Calculated properties

Q: What does r2SCAN meta-GGA give for an O atom (bonded to 1 In, 1 Ga and 1 Zn; 2.85 Å from the defect) at an O vacancy holding one H (charge -1; as H on metal; the missing O was bonded to 2 In and 2 Zn; nearest metals Zn at 1.9 Å, In at 2.0 Å, In at 2.5 Å, Zn at 2.8 Å and In at 3.5 Å) in amorphous InGaZnO4 generated with a cooling rate of 270 K/ps (remark: not checked against measurements; a learned potential made the glass; metals trap two of the electrons, and in HSE06 such forms are almost never as stable as charge +1; includes a lasting rearrangement of the glass; without the cell's charged background, about 0.2 eV higher per unit of positive charge; with the core hole its sign may differ)?
A: The O 1s binding energy shift in the initial-state approximation, relative to the O mean in the pristine film is -0.13 eV and the O 1s BE shift (initial state only, same atom, defective minus pristine) is -0.20 eV.

Q: What does transition-state theory on r2SCAN+rVV10 give for the etch step (*O)2GeF2 + HCl(g) → (*O)GeClF2 + *OH (HCl breaking the Ge-O back bond; once the site has reacted with 1 HF; Ge in place of the reacting Si atom) on hydroxylated α-cristobalite SiO2(101) (4.9 OH/nm², single silanols) (1.63 nm² cell) (remark: this method missed its lab check on barriers)?
A: The common logarithm of the rate in s⁻¹ per empty site for crossing the barrier from the gas at 1 Torr and 25 °C is -5.4, the common logarithm of the rate in s⁻¹ per empty site for crossing the barrier from the gas at 1 Torr and 250 °C is -2.1, the common logarithm of the rate in s⁻¹ per empty site for crossing the barrier from the gas at 1 Torr and 600 °C is -0.2, the log10 of the forward rate constant (s⁻¹) at 25 °C, starting from the adsorbed reactant is -2.2, the log10 of the forward rate constant (s⁻¹) at 250 °C, starting from the adsorbed reactant is 4.0 and the log10 of the forward rate constant (s⁻¹) at 600 °C, starting from the adsorbed reactant is 7.2.